DFT results

Task: estimate the DFT-r2SCAN result for Bi substituting for Se (next to 3 Cd and 3 Mg) in MgCd2SSe2 (space group P3m1) (1 in 18).
Answer: ΔE_sub 3.3 eV

Task: estimate the DFT-r2SCAN result for the Na_Al defect in theta-Al2Cu (Na doping level: 3.12%) (remark: doubtful).
Answer: density of states within about 0.4 eV of the Fermi energy 0.338 states/eV per atom

Task: estimate the PET-OMAD-S (machine-learned potential) result for the (11-20) surface of Nb2CN (space group P3m1, #156) (4.6 Å thin film).
Answer: E_surf 2.7 J m⁻²

Q: What does DFT-HSE06 give for the (010) surface of HgZn4S3Se2 (space group Imm2, #44) (7.9 Å thin film)?
A: The computed energy band gap is 2.5 eV.

Task: estimate the optB88-vdW result for the Cl_Se defect (site 2 of 3) in ZrPt2S3Se3 (space group P3m1, #156) (on 1 of 12 sublattice sites) (remark: doubtful: it includes the strain energy of another functional's geometry).
Answer: ΔE_sub 0.3 eV

Q: What does DFT-r2SCAN give for Al substituting for Ga in Y5Ru2Ga (space group Fmmm) (1 in 4)?
A: The lattice parameter along the a axis is 10.77 Å, the cell parameter along the b axis is 10.78 Å, the cell parameter along the c axis is 13.53 Å, the mean distance between the dopant and its 10 nearest neighbours is 3.278 Å and the relative change in mean atomic volume is 0.459 %.

Q: What does DFT-HSE06 give for the (110) surface of FeCoNi3 (space group I4mm, #107) (3.5 Å thin film) (remark: doubtful: it includes the strain energy of another functional's geometry)?
A: The E_surf is 1.6 J m⁻².

Q: What does DFT-r2SCAN give for the Rh_Ru defect in TaRuNi4 (space group F-43m, #216) (on 1 of 4 sublattice sites)?
A: The ΔE_sub is -0.6 eV.

Q: What does DFT-r2SCAN give for the (001) surface of SnGe3 (space group Cmcm, #63) (8.3-Å-thick slab passivated with hydrogen)?
A: The electron affinity (EA) is 3.5 eV.

Q: What does DFT-PBEsol give for Cd substituting for Ga in BaMnGa2Ge (space group P2/m) (1 in 12)?
A: The ΔE_sub is 0.7 eV.

Q: What does r2SCAN+rVV10 give for RhAuSn2 (space group P-3m1, #164)?
A: The density of states within about 0.4 eV of the Fermi energy is 0.432 states/eV per atom.

Q: What does DFT-HSE06 give for the Ga_Sn defect in Mg2Sn2GeO8 (space group C2/m, #12) (on 1 of 4 sublattice sites)?
A: The computed largest spacing between adjacent energy levels near the Fermi level is 2.177 eV, the computed highest occupied to lowest unoccupied eigenvalue gap is 2.028 eV, the total magnetization of the cell is 1 μ_B and the maximum site-projected spin moment is 0.775 μ_B.